{"formula": "pristine Ru(0001) against a methylated amorphous SiO2 model of SiOCH bearing 2.8 Si-CH3 and 1.4 OH groups per nm²", "case": "initial uptake of RuO4 after the inhibitor butylphosphonic acid (100 Pa; a full layer wherever it stays), precursor partial pressure 10 Pa", "xc": "transition-state theory on rev-vdW-DF2//r²SCAN+rVV10 (no better than guessing on published processes)", "remark": "this method missed its lab check on sticking probabilities; first steps on ideal surfaces, not a film's selectivity; one patch of a glass that a learned potential made; the slab may have a lower form; this approach missed its lab check on selectivity; uptake on Ru(0001) may be too low; uptake on SiOCH may be too low", "decadic logarithm of the uptake rate ratio r(Ru(0001))/r(SiOCH) at 150 °C": 1.0, "decadic logarithm of the uptake rate ratio r(Ru(0001))/r(SiOCH) at 250 °C": 0.6}